DFT results

Calculations on the reaction O-WF5* + N2H4 → O-WF4(NHNH2)* + HF (co-reactant's ligand exchange; following O-H* + WF6 → O-WF5* + HF; the grafted W is bonded to one O of the surface) on α-cristobalite SiO2(101) with 4.9 Q3 silanols (single Si-OH) per nm² (1.63 nm² cell) with transition-state theory on rev-vdW-DF2//r²SCAN+rVV10 (remark: r2SCAN+rVV10 missed its lab check on barriers; a higher saddle may lie on the way; a lower path may exist; the products lie above the transition state) yield a log10(k/s⁻¹) from the adsorbed state at 300 °C of 0.3 and a log10(k/s⁻¹) from the adsorbed state at 400 °C of 1.8.